Simulation summary

- L21 AlRu2Nb, substitutional Ag impurity at the Al site, 25% Ag substitution: r2SCAN+SOC D(E) averaged from about 0.4 eV below to about 0.4 eV above E_F 0.520 states/eV per atom
- NbHfVC3 in P3m1, neutral vanadium vacancy, 24 atoms per supercell: DFT-PBEsol (remark: doubtful: the average over energy may be far from the value at the Fermi level itself, and can even change the other way) D(E) averaged from about 0.4 eV below to about 0.4 eV above E_F 0.339 states/eV per atom